We ran PBEsol on HSE06 geometries on a manganese-on-zirconium substitution in m-zirconia (charge +1, spin 2, about C1 symmetry, nucleus: Zr with 7 O at 2.04 to 2.28 Å, 3.14 Å from the atom with the most spin) (remark: not checked against measurements) and found that its ⁹¹Zr quadrupole coupling constant C$_{Q}$ is -21.2 MHz.